DFT results

SCAN predicts that β-Fe2PO5 (remark: doubtful) has a mean density of states in a window of roughly ±0.4 eV centred on EF of 0.137 states/eV per atom.

MACE-MPA-0 (machine-learned potential) predicts that InGa3P2Sb2 (#6) has a VRH shear modulus G of 25.13 GPa and a Hill Young's modulus EH of 65.19 GPa.